First-principles data

trigonal WTaS2Te2 in P3m1
functional: rVV10
B_0: 46 GPa

rhombohedral Ga3InAs2Sb2 in R3m
functional: PET-MAD-S 1.6 (machine-learned potential)
B_0: 54 GPa

tetragonal AlCoGe in P4/nmm
functional: DFT-HSE06
B_0: 129 GPa

cubic TiAg3KSe4 in P-43m
functional: DFT-PBEsol
B_0: 36 GPa